rev-vdW-DF2 run on H–Si(111) (one Si–H bond per surface Si), band of the antisymmetric deformation of CH3 bonded to N (mixed with the umbrella of CH3 bonded to N; the lower in wavenumber of 2 such; 3 modes per cell) at the reacting site after the step Si-H* + Hf(NEtMe)4 → Si-Hf(NEtMe)3* + HNEtMe, slab model with a cell area of 1.2 nm² (remark: the product may have lower forms) finished: harmonic band position averaged over modes with intensities as weights = 1397 cm^-1
r2SCAN+rVV10 run on amorphous SiO2 with 4.1 OH per nm², band of the symmetric Si-O stretch of OH bonded to Si (mixed with the Si-O stretch of OH bonded to Si; motion of the slab's own bonds; one mode per cell), 1.5 nm² cell (remark: such values missed their lab check in r2SCAN+rVV10; one small patch, and a learned potential made the glass) finished: ω_harm = 904 cm^-1
rev-vdW-DF2 run on hydroxylated (-111)-oriented monoclinic HfO2 surface with 2.3 × 10¹⁴ terminal and 2.3 × 10¹⁴ bridging OH per cm², band of the bend of OH bonded to two Hf (the lower in wavenumber of 2 such; 3 modes per cell), slab model with a cell area of 1.3 nm² (remark: such values missed their lab check in r2SCAN+rVV10) finished: harmonic band position averaged over modes with intensities as weights = 948 cm^-1
DFT (r2SCAN) run on 4H-SiC, H_i–C_Si, 4H polytype, charge -1, Cs symmetry, local vibrational mode: the highest of 3, mainly a stretch of C-H (remark: rough, as the stretch pulls hard on its neighbours) finished: harmonic vibrational wavenumber = 2592 cm^-1, harmonic frequency with the defect's H replaced by D = 1900 cm^-1, harmonic wavenumber ν̃ with the defect's carbon-12 atom replaced by carbon-13 = 2585 cm^-1